* YHf2Zr in Pmm2, +3.6% uniaxial strain along [001]: DFT (PBEsol) maximum first-shell bond length around hafnium 3.523 Å, average Poisson strain -0.814 %
* CoAg3Cu2 in P4mm, at 1.5 GPa: DFT (PBE) relative change in volume ΔV/V_0 -1.277 %
* BaSrTa2O6 in Fm-3m: DFT (PBEsol) DOS near E_F (about ±0.2 eV) 0.221 states/eV per atom, Voigt–Reuss–Hill shear modulus 97.95 GPa, aggregate Young's modulus Y (VRH) 252.6 GPa, Hill-averaged Poisson ratio 0.289, aggregate compressional wave velocity V_P 6.215 km/s, S-wave velocity of the polycrystalline material 3.384 km/s
* HfSrO3 in Pm-3m, lattice fixed to that of SrMoO3: DFT (PBEsol) average distance from each atom to its closest neighbor 2.137 Å, average of the 6 shortest interatomic distances from the Hf site 1.974 Å
* SnInAu in Cm, (001) plane strained biaxially by +3%: DFT (PBEsol) DOS near E_F (about ±0.2 eV) 0.336 states/eV per atom, energy difference ΔE with respect to the unstrained lattice 12.65 meV/atom, average in-plane stress (tensile positive) 2.707 GPa
* ordered Al0.625In0.375P0.25As0.25Sb0.5 in Cm, (010) plane strained biaxially by +1.6%: PET-OMAD-S (machine-learned potential) volume 27.5 A^3/atom
* ordered GeS0.5Se0.5 in Amm2: DFT (LDA) (remark: doubtful: it includes the strain energy of another functional's geometry) formation energy -0.19 eV/atom
* AuPt3 in Pm-3m: DFT (PBEsol) (remark: doubtful) mean Fermi velocity ⟨v_F⟩ 3.482 10⁵ m/s